Calculated properties

SevenNet-0 (machine-learned potential) gives Ca3Zn9In2Ga (space group Fmm2) a bulk modulus B of 50 GPa.
r2SCAN+rVV10 predicts that a (100) slab of orthorhombic Pb3Sn2SeTe4 (space group Imm2) (6.7 Å film) has a surface energy of 0.60 J/m^2.